Simulation summary

Crystal  Space group  System  experimental value  Method  Remark  Result
TaWMo  Cmmm  -  -  PBEsol  -  density of states within about 0.4 eV of the Fermi level 0.493 states/eV per atom; energy of mixing from W2Mo and Ta2Mo in the Fmmm structure -68.85 meV/atom
Ir$_3$CoCu$_2$Al$_6$  Amm2  Ru atom occupying an Ir lattice site (RuIr) (next to 8 Al, 4 Cu and 2 Ir), dopant: Ru, 16.7%  -  r2SCAN  -  density of states within about 0.4 eV of the Fermi level 0.326 states/eV per atom
NiHfO$_3$  R$\bar{3}$  neutral Ni vacancy (VNi), 40 atoms per supercell  -  PBE  -  mean outward shift of the defect site's first shell of neighbours 0.170 Å; largest shift of a host atom 0.226 Å
TaNbAsP  Imm2  (010) surface, 5.1 Å film  -  PBEsol  -  density of states within about 0.2 eV of the Fermi level 0.935 states/eV per atom
Ba$_2$Sn  Pnma  (010) facet, 11.1 Å thin film  -  HSE06  -  calculated band gap 0.48 eV
Ru$_2$N  R$\bar{3}$m  (11$\bar{2}$0) facet, 4.1 Å thin film  -  PET-OMat-S (machine-learned potential)  -  surface energy 1.50 J/m²
HfZr  -  (11$\bar{2}$0)-cut slab, t ≈ 10 Å, outermost Hf atoms replaced with Fe  -  PBE  -  mean distance to the nearest neighbour 2.742 Å; height between the outermost atoms 7.826 Å; distance from a replaced site to the nearest atom of the rest of the film 2.466 Å
CaCoNiAs$_2$  I$\bar{4}$m2  (100) facet, 8.0 Å thin film  -  WC  doubtful: it includes the strain energy of another functional's geometry  surface energy 1.28 J/m²
FeNiP$_4$  P2/m  (110) facet, 5.0 Å thin film  -  LDA  doubtful  density of states within about 0.2 eV of the Fermi level 0.433 states/eV per atom
tsumgallite (HGaO$_2$)  -  (010) facet, 6.0 Å thin film  -  LDA  -  electron affinity 4.84 eV
Si$_7$CGe$_6$  P1  neutral Ge vacancy (VGe) (site 2 of 6), relative to the pure elements, supercell of 28 atoms  -  LDA  -  defect formation energy 2.43 eV
silicon carbide  P6$_3$/mmc  (10$\bar{1}$0) facet, 5.0 Å thin film  SiC (cubic, F-43m): ionisation energy = 7 eV (photoemission threshold)  r2SCAN+rVV10  -  ionization potential 5.99 eV
Ta$_2$NbN$_3$  P$\bar{6}$2c  neutral O in an interstitial position (O$_{i}$), 36 atoms per supercell  -  PBE  -  density of states within about 0.4 eV of the Fermi level 0.105 states/eV per atom
TiNiSi2  Pmn21  (100) surface, 3.8 Å film  -  PBEsol  -  density of states within about 0.2 eV of the Fermi level 0.629 states/eV per atom
aluminum chloride  C2/m  free-standing 2D crystal, thickness of 4 layers  -  PET-MAD-S 1.6+D3(BJ) (machine-learned potential)  -  cleavage energy 0.22 J/m²
Cu$_2$GaAlO$_4$  P$\bar{3}$m1  -  -  PBEsol  without LO-TO splitting  top optical phonon 775 cm⁻¹
KBiS2  -  (11-20) film, about 10 Å thick, with Rb for the outermost K  -  LDA  -  ionization potential 4.39 eV
coccinite (mercuric iodide)  -  free-standing 2D crystal, 1L  bulk HgI2 (red, P42/nmc): band gap = 2.14 eV (polycrystal, 298 K, reflection)  PBE+D3(BJ)  -  calculated band gap 1.92 eV
dimolybdenum nitride  R$\bar{3}$m  (11$\bar{2}$0) facet, 4.3 Å thin film  Mo2N (phase not stated): work function = 5.33 eV  PBEsol  -  work function 4.08 eV
HfSiO4  I41/amd  (110) surface, 4.6 Å film  -  LDA  -  surface energy 1.63 J/m²
InGa3O6  Cm  -  (In0.25Ga0.75)2O3 (alloy): band gap = 4.55 eV (film)  PBE0@PBE  -  calculated band gap 4.06 eV
Si4CGe3  R3m  neutral C-on-Si antisite (site 2 of 4), 32-atom cell, from the pure elements  -  PBEsol  -  defect formation energy 1.65 eV
boron phosphide  -  (110)-cut slab, with a thickness of about 10 Å  -  LAK  -  calculated band gap 0.95 eV
Ti$_4$Co$_4$SbAs$_3$  P$\bar{4}$3m  -  -  PBE  -  birefringence (extraordinary less ordinary index) 0.000